{"compound": "Ag2CdSnS3Se", "space_group": "Cm", "method": "HISS", "calculated electronic band gap [eV]": 1.68}
{"compound": "CuZnGe", "space_group": "#216", "system": "lattice fixed to that of AuZnGe", "method": "r2SCAN+SOC", "average DOS within approximately ±0.2 eV of the Fermi level [states/eV per atom]": 0.352, "mean Fermi velocity ⟨vF⟩ [10⁵ m/s]": 10.26}
{"compound": "W₅NbRh₂", "space_group": "#115", "method": "HSE12+SOC", "calculated electronic band gap [eV]": 0.00}
{"compound": "Ba₄RhAsBr₂", "space_group": "#10", "method": "DFT-PBEsol", "calculated electronic band gap [eV]": 0.84}
{"compound": "BaYSb", "space_group": "#129", "system": "lattice fixed to that of BaCaSb", "method": "DFT (LDA)", "remark": "doubtful: the average over energy may be far from the value at the Fermi level itself, and can even change the other way", "average DOS within approximately ±0.2 eV of the Fermi level [states/eV per atom]": 1.656}
{"compound": "Sc3Rh2Pt", "space_group": "P4/mmm", "method": "DFT-r2SCAN", "remark": "doubtful", "average DOS within approximately ±0.2 eV of the Fermi level [states/eV per atom]": 0.422}
{"compound": "V₃S₂", "space_group": "#139", "system": "under an applied pressure of 6 GPa", "method": "HSE06+D3(BJ)", "calculated electronic band gap [eV]": 0.00}
{"compound": "LaAu5Zn", "space_group": "I-4m2", "method": "PET-OMat-S (machine-learned potential)", "bulk elastic modulus [GPa]": 104}